{"formula": "La2Rh2CuGe3", "sg": "Amm2", "xc": "r²SCAN", "Cu–Ge nearest-neighbor distance [Å]": 2.40, "Rh–Ge nearest-neighbor distance [Å]": 2.48, "La–Ge nearest-neighbor distance [Å]": 3.22}
{"formula": "tetragonal AuCa2Ge4Pt3", "sg": "No. 115", "xc": "r²SCAN", "Pt–Ge nearest-neighbor distance [Å]": 2.45, "Au–Ge nearest-neighbor distance [Å]": 2.57, "Ca–Ge nearest-neighbor distance [Å]": 3.31}
{"formula": "rhombohedral La4Zn3", "sg": "No. 166", "xc": "r²SCAN", "La–Zn nearest-neighbor distance [Å]": 3.16}
{"formula": "monoclinic CuNbSe2", "sg": "No. 11", "xc": "r²SCAN", "Cu–Se nearest-neighbor distance [Å]": 2.41, "Nb–Se nearest-neighbor distance [Å]": 2.59}
{"formula": "BiCuP2Se6", "sg": "R-3", "xc": "r2SCAN+rVV10", "P–Se nearest-neighbor distance [Å]": 2.18, "Cu–Se nearest-neighbor distance [Å]": 2.35, "Bi–Se nearest-neighbor distance [Å]": 2.90}
{"formula": "trigonal F6KRbZr", "sg": "No. 163", "xc": "r²SCAN", "Zr–F nearest-neighbor distance [Å]": 2.02, "K–F nearest-neighbor distance [Å]": 2.65, "Rb–F nearest-neighbor distance [Å]": 2.83}
{"formula": "tetragonal Mg4Pt15Sn", "sg": "No. 123", "xc": "r²SCAN", "Mg–Pt nearest-neighbor distance [Å]": 2.77, "minimum Pt–Pt interatomic distance [Å]": 2.77, "Pt–Sn nearest-neighbor distance [Å]": 2.79}
{"formula": "tetragonal AuFePd2", "sg": "No. 123", "xc": "r²SCAN", "Fe–Pd nearest-neighbor distance [Å]": 2.75, "Pd–Au nearest-neighbor distance [Å]": 2.75}
{"formula": "orthorhombic La6MgZn5", "sg": "No. 71", "xc": "r²SCAN", "La–Zn nearest-neighbor distance [Å]": 3.20, "La–Mg nearest-neighbor distance [Å]": 3.35}
{"formula": "triclinic Br8CsMnPb2", "sg": "No. 2", "xc": "r2SCAN+U+rVV10", "Mn–Br nearest-neighbor distance [Å]": 2.55, "Pb–Br nearest-neighbor distance [Å]": 2.90, "Cs–Br nearest-neighbor distance [Å]": 3.65}
{"formula": "cubic Cl6NaPu", "sg": "No. 225", "xc": "r2SCAN+rVV10", "Pu–Cl nearest-neighbor distance [Å]": 2.51, "Na–Cl nearest-neighbor distance [Å]": 2.76}
{"formula": "Mg6InGa3", "sg": "P21/m", "xc": "r²SCAN", "Mg–Ga nearest-neighbor distance [Å]": 2.85, "Mg–In nearest-neighbor distance [Å]": 3.07}
{"formula": "monoclinic In5Mg5Sn2", "sg": "No. 12", "xc": "r²SCAN", "Mg–Sn nearest-neighbor distance [Å]": 3.07, "minimum In–In interatomic distance [Å]": 3.11, "Mg–In nearest-neighbor distance [Å]": 3.11}
{"formula": "monoclinic LiNaNpSe3", "sg": "No. 11", "xc": "r2SCAN+rVV10", "Li–Se nearest-neighbor distance [Å]": 2.68, "Np–Se nearest-neighbor distance [Å]": 2.70, "Na–Se nearest-neighbor distance [Å]": 2.90}
{"formula": "monoclinic C4H16B10", "sg": "No. 15", "xc": "r2SCAN+rVV10", "C–H nearest-neighbor distance [Å]": 1.08, "H–B nearest-neighbor distance [Å]": 1.19, "C–B nearest-neighbor distance [Å]": 1.57}
{"formula": "cubic Be4HfOs", "sg": "No. 216", "xc": "r²SCAN", "minimum Be–Be interatomic distance [Å]": 2.23, "Hf–Be nearest-neighbor distance [Å]": 2.65, "Os–Be nearest-neighbor distance [Å]": 2.65}
{"formula": "tetragonal IK2ORb", "sg": "No. 123", "xc": "r2SCAN+rVV10", "K–O nearest-neighbor distance [Å]": 2.63, "Rb–O nearest-neighbor distance [Å]": 2.76, "Rb–I nearest-neighbor distance [Å]": 3.73}
{"formula": "orthorhombic Ga4Ni2Zr", "sg": "No. 62", "xc": "r²SCAN", "Ni–Ga nearest-neighbor distance [Å]": 2.39, "Zr–Ga nearest-neighbor distance [Å]": 2.81}
{"formula": "rhombohedral FeLi2O6Os", "sg": "No. 146", "xc": "r2SCAN+U", "Os–O nearest-neighbor distance [Å]": 1.85, "Fe–O nearest-neighbor distance [Å]": 1.95, "Li–O nearest-neighbor distance [Å]": 1.95}
{"formula": "monoclinic AgCu2Ga2Zn2", "sg": "No. 12", "xc": "r²SCAN", "Cu–Zn nearest-neighbor distance [Å]": 2.53, "Cu–Ga nearest-neighbor distance [Å]": 2.56, "Ag–Ga nearest-neighbor distance [Å]": 2.71}
{"formula": "tetragonal ordered Sr0.5Ca0.5S", "sg": "No. 123", "xc": "r2SCAN+rVV10", "Ca–S nearest-neighbor distance [Å]": 2.93, "Sr–S nearest-neighbor distance [Å]": 2.93}
{"formula": "SrIBr2", "sg": "C2/m", "xc": "r2SCAN+rVV10", "minimum I–I interatomic distance [Å]": 2.72, "Sr–Br nearest-neighbor distance [Å]": 3.05}
{"formula": "monoclinic CoIr2La8Ru", "sg": "No. 10", "xc": "r²SCAN", "La–Co nearest-neighbor distance [Å]": 2.76, "La–Ru nearest-neighbor distance [Å]": 2.82, "La–Ir nearest-neighbor distance [Å]": 2.85}
{"formula": "orthorhombic CoPa2S5Zr", "sg": "No. 36", "xc": "r²SCAN", "Co–S nearest-neighbor distance [Å]": 2.15, "Zr–S nearest-neighbor distance [Å]": 2.53, "Pa–S nearest-neighbor distance [Å]": 2.71}
{"formula": "rhombohedral ordered Hg0.5Zn0.5Te", "sg": "No. 160", "xc": "r2SCAN+rVV10", "Zn–Te nearest-neighbor distance [Å]": 2.63, "Hg–Te nearest-neighbor distance [Å]": 2.79}
{"formula": "Sr2Pd6SiSb", "sg": "C2/m", "xc": "r²SCAN", "Pd–Si nearest-neighbor distance [Å]": 2.38, "Pd–Sb nearest-neighbor distance [Å]": 2.64, "Sr–Pd nearest-neighbor distance [Å]": 3.13}
{"formula": "triclinic MgMn8O30Si10", "sg": "No. 1", "xc": "r2SCAN+U", "Si–O nearest-neighbor distance [Å]": 1.58, "Mn–O nearest-neighbor distance [Å]": 1.82, "Mg–O nearest-neighbor distance [Å]": 2.04}
{"formula": "Sc4PS3", "sg": "I4/mmm", "xc": "r²SCAN", "Sc–P nearest-neighbor distance [Å]": 2.54, "Sc–S nearest-neighbor distance [Å]": 2.62}
{"formula": "triclinic C6H8Br2O2S", "sg": "No. 2", "xc": "r2SCAN+rVV10", "C–H nearest-neighbor distance [Å]": 1.08, "minimum C–C interatomic distance [Å]": 1.35, "O–S nearest-neighbor distance [Å]": 1.44, "C–Br nearest-neighbor distance [Å]": 1.99}
{"formula": "rhombohedral CoCuSn6", "sg": "No. 148", "xc": "r²SCAN", "Co–Sn nearest-neighbor distance [Å]": 2.50, "Cu–Sn nearest-neighbor distance [Å]": 2.65}
{"formula": "monoclinic Br6NaRuTl", "sg": "No. 5", "xc": "r2SCAN+rVV10", "Ru–Br nearest-neighbor distance [Å]": 2.49, "Na–Br nearest-neighbor distance [Å]": 2.87, "Tl–Br nearest-neighbor distance [Å]": 3.19}
{"formula": "cubic ordered Zr3In0.5Ga0.5", "sg": "No. 200", "xc": "r²SCAN", "minimum Zr–Zr interatomic distance [Å]": 2.75, "Zr–Ga nearest-neighbor distance [Å]": 3.11, "Zr–In nearest-neighbor distance [Å]": 3.12}